Simulation summary

With HSE06//r²SCAN+rVV10, we obtain for the reaction Cl(surface) + HF(g) → F(surface) + HCl(g) on Ge(100)-(2×1) passivated with one Cl per dimer atom, in which 1.6 Cl/nm² have been swapped for F (1.28 nm² surface cell) (remark: r2SCAN+rVV10 missed its lab check on metals) an integral reaction energy at this coverage, averaged from zero coverage of 0.33 eV and a mean energy change of the reaction on going from 0.8 nm⁻² to this coverage of 0.33 eV.